Simulation summary

1. reaction between CH3COOH and Si(OH)3(NHSiH3) in aqueous solution giving Si(OH)3(OC(O)(CH3)) and SiH3(NH2), purely implicit solvation in pure water, undissociated molecules at 1 M: r2SCAN-D4/SMD//B3LYP-D4 (remark: checked against only a few measurements) Gibbs energy of reaction at 25 °C -15.8 kJ/mol
2. aqueous species Ru(C3H3O4)(H2O)4²⁺, octahedral, doublet, ligand bound by 2 carboxyl O, protonated at carboxyl O; ligand, in any protonation state: malonate: ωB97M-V/SMD//B3LYP-D4 with 12 explicit outer waters total intrinsic atomic orbital charge on the outer waters 0.83 e
3. one N atom replacing one O atom in a-InGaZnO4, O site, d(O–Ga) = 1.88, 1.96 Å, d(O–Zn) = 2.08 Å and d(O–In) = 2.28 Å in the defect-free cell: r²SCAN (remark: a learned potential made the glass; not checked against measurements, and a related check on crystals missed; the RPA puts such levels lower in energy; one site in one model) transition level below conduction band (+1/-1) 0.57 eV
4. gas-phase electron-impact dissociative ionization RuO2Br + e⁻ → O⁺ + RuOBr + 2e⁻: B2GP-PLYP-D3(BJ)//ωB97X-D3(BJ) (remark: not checked against measurements; a ground state's spin is unsure) thermochemical threshold energy at 0 K 19.10 eV